First-principles data

NaScGe2O6 pyroxene (001) surface, 10.7 Å film / HISS / calculated electronic band gap: 4.31 eV
tetragonal Y8Ge5S (#82), Al incorporated on the Ge sublattice (site 2 of 2), 1 in 10 / HSE06 hybrid DFT (remark: doubtful: the cells may differ in a second way, such as a distortion that only some of them made, so their differences needn't come from the stated change) / density of electronic states g(E) within roughly 0.4 eV on either side of the Fermi level: 0.566 states/eV per atom
orthorhombic Pb2SeTe (#74), Sb incorporated on the Te sublattice (site 2 of 2), 25% Sb / r2SCAN meta-GGA (remark: doubtful) / lattice parameter c: 8.944 Å
FeB-type zirconium monogermanide (001) surface, 5.4 Å film / r²SCAN+SOC / density of electronic states g(E) within roughly 0.2 eV on either side of the Fermi level: 0.515 states/eV per atom
trigonal Hf3S2Te4 (#156), I incorporated on the Te sublattice (site 1 of 4), 1 in 16 / DFT-LDA (remark: doubtful: it includes the strain energy of another functional's geometry) / substitution energy E_sub: -0.78 eV
trigonal SnGe4Si7 (#156), neutral Si monovacancy (site 2 of 7), 36-atom cell / r2SCAN meta-GGA / average outward breathing displacement of the defect's nearest neighbours: -0.493 Å / maximum atomic displacement in the host lattice: 2.218 Å
magnesium metasilicate post-perovskite (#63), Pb incorporated on the Si sublattice, 1 in 6 / DFT (PBEsol) / lattice parameter along the a axis: 2.790 Å / cell length b: 9.296 Å / lattice parameter c: 6.877 Å / average distance from the dopant site to its 6 nearest neighbors: 2.111 Å / per-atom volume change ΔV/V0: 9.072 %
Sc2Zn3Al (P63/mmc), neutral Zn vacancy, 36-atom cell, from the pure elements / HSE06 hybrid DFT (remark: doubtful: it includes the strain energy of another functional's geometry) / E_f: 1.54 eV
tetragonal BaSn2Ge2 (#139) / PET-OMat-S (machine-learned potential) / E_form: -0.30 eV/atom
orthorhombic Ta3Mo5 (#65) / r²SCAN+SOC / density of electronic states g(E) within roughly 0.4 eV on either side of the Fermi level: 0.541 states/eV per atom
trigonal W2Mo4C5Si (#156), Sb incorporated on the Si sublattice, 1 in 4 / HSEsol / density of electronic states g(E) within roughly 0.4 eV on either side of the Fermi level: 0.262 states/eV per atom
trigonal Mg4Zn4S5Te3 (#156), neutral Te monovacancy (site 1 of 3), 64-atom cell / HSE06 hybrid DFT / average outward breathing displacement of the defect's nearest neighbours: -0.338 Å / maximum atomic displacement in the host lattice: 0.495 Å
alpha-osmium tetraphosphide, neutral interstitial Li atom, 30-atom cell, P-rich / optB86b-vdW (remark: doubtful: it includes the strain energy of another functional's geometry) / E_f: 1.22 eV
orthorhombic V6WMo (#38) / optB88-vdW / density of electronic states g(E) within roughly 0.4 eV on either side of the Fermi level: 1.301 states/eV per atom
orthorhombic Ta2NbN3 (#38), neutral Ta antisite on the Nb site, 30-atom cell / DFT (PBEsol) / density of electronic states g(E) within roughly 0.4 eV on either side of the Fermi level: 0.106 states/eV per atom
monoclinic Mn2VS4 (001) surface (#12), 5.2 Å film / PET-OMat-S (machine-learned potential) / E_surf: 0.87 J m⁻²